NbSe2, neutral Nb antisite on the Se site in a sheet, supercell of 36 atoms, under selenium-rich conditions
functional: DFT (PBEsol)
formation energy: 5.47 eV

ScBi2FeO6 in R3, neutral Bi vacancy (site 2 of 2), 30 atoms per supercell, pure elements as reference
functional: DFT (PBEsol)
remark: not the ground state; doubtful: the cell may not be fully relaxed
formation energy: 3.85 eV

MoRe3S4Te4 in R3m, neutral Mo antisite on the Te site (next to 3 Re), 24 atoms per supercell, pure elements as reference
functional: PW91
remark: doubtful: it includes the strain energy of another functional's geometry
formation energy: 3.03 eV

Sr2PdO3 in Immm, neutral O vacancy (next to 2 Pd), 30 atoms per supercell, pure elements as reference
functional: DFT-LDA
remark: doubtful: it includes the strain energy of another functional's geometry
formation energy: 3.79 eV

ScGaAl2N4 in P3m1, neutral N vacancy (next to 3 Ga and 1 Sc), 32 atoms per supercell, pure elements as reference
functional: DFT-LDA
remark: doubtful: it includes the strain energy of another functional's geometry
formation energy: 3.53 eV

Co3NiSi8 in Cmmm, neutral Si vacancy (next to 3 Co and 1 Ni), 24 atoms per supercell, pure elements as reference
functional: SevenNet-l3i5 (machine-learned potential)
formation energy: 1.75 eV

PbMgSeTe in R3m, neutral Te antisite on the Pb site, 28 atoms per supercell, pure elements as reference
functional: r²SCAN+rVV10
formation energy: 2.18 eV

ordered Si0.5Ge0.5 in Pm, neutral Si antisite on the Ge site (site 3 of 4), supercell of 32 atoms, under germanium-rich conditions
functional: r2SCAN meta-GGA
remark: doubtful: it includes the strain energy of another functional's geometry
formation energy: -0.05 eV

A15 Nb3Ir, neutral Ir vacancy, supercell of 32 atoms, under iridium-rich conditions
functional: r2SCAN meta-GGA
formation energy: 5.64 eV

tetragonal GeAs, neutral As vacancy, supercell of 32 atoms, under arsenic-rich conditions
functional: PET-OMat-S (machine-learned potential)
formation energy: 0.85 eV

Fe in Fm-3m, neutral Fe self-interstitial, 27 atoms per supercell, pure elements as reference
functional: MACE-MPA-0 (machine-learned potential)
formation energy: 4.13 eV

InAlPSb in R3m, neutral Al antisite on the Sb site, 28 atoms per supercell, pure elements as reference
functional: rSCAN
remark: doubtful: it includes the strain energy of another functional's geometry
formation energy: 0.05 eV

CdZn5 in P-6m2, neutral Zn vacancy (site 2 of 3), 24-atom cell, Cd-rich
functional: DFT-LDA
remark: doubtful: it includes the strain energy of another functional's geometry
formation energy: 1.04 eV

D019 ZrNi3, neutral Ni vacancy, supercell of 24 atoms, under nickel-rich conditions
functional: AM05
remark: doubtful: it includes the strain energy of another functional's geometry
formation energy: 1.87 eV

Cd5S2SeTe2 in Cm, neutral S self-interstitial, 30 atoms per supercell, pure elements as reference
functional: DFT (PBE)
remark: doubtful: it includes the strain energy of another functional's geometry
formation energy: 1.10 eV

Sc3AlN in Pm-3m, neutral N vacancy, 40 atoms per supercell, pure elements as reference
functional: DFT (PBEsol)
formation energy: 5.09 eV